{"formula": "a shorted capacitor of wurtzite Al0.67Sc0.33N (0001) between Ti-ended TiN(111) electrodes", "case": "8 cation planes thick, ordered alloy with zigzag chains of the rarer cation, rock-salt TiN strained to fit the film, abrupt single-domain model, polarized from bottom to top, with one added H atom in the bottom electrode, one per 55 Å², neutral cell", "xc": "LDA on r2SCAN+rVV10 geometries", "remark": "not checked against measurements; the electrode is strained by up to 5.6%", "formation energy of the added H (relative to H2 at 0 K, uncorrected) [eV]": 2.33}
{"formula": "Pt(111)/w-Al₀.₆₇Sc₀.₃₃N(0001)/Pt(111) capacitor in short circuit", "case": "8 cation planes thick, ordered alloy with zigzag chains of the rarer cation, fcc Pt strained to fit the film, abrupt single-domain model, polarized from bottom to top, with one added H atom in the layer of cation plane 6 from the bottom, one per 55 Å², neutral cell", "xc": "spin-polarized r2SCAN+rVV10 on geometries relaxed without spin", "remark": "not checked against measurements", "formation energy of the added H (relative to H2 at 0 K, uncorrected) [eV]": 0.40}
{"formula": "shorted metal-ferroelectric-metal structure of Pca2_1 Hf₀.₅Zr₀.₅O₂(001) with Mo(110) as top and bottom electrodes", "case": "8 cation planes, ordered alloy, bcc Mo in-plane strained to the film, abrupt interfaces and one domain, polarization from a cubic fluorite reference pointing toward the top interface, single H atom inserted between cation planes 7 and 8 from the bottom, one per 79 Å², neutral", "xc": "RPBE on r2SCAN+rVV10 geometries", "remark": "not checked against measurements", "formation energy of the added H (relative to H2 at 0 K, uncorrected) [eV]": 0.27}